Compound; Case; Method; Height of N relative to the top atomic plane of the clean surface [angstrom]; r(N–nearest Al) [angstrom]; r(N–nearest Ru) [angstrom]; Shortest distance from this nitrogen atom to another nitrogen atom of the layer [angstrom]; net Bader charge of N [e]
subsurface interstitial N under the Al/Ru-terminated RuAl(110) surface; the most weakly bound atom of an adsorbed layer of 5.3 N atoms/nm² (4 per cell), with the others left on the surface, most stable site 2.15 to 4.3 Å deep; rev-vdW-DF2; -4.21; 1.83; 2.11; 6.16; -1.64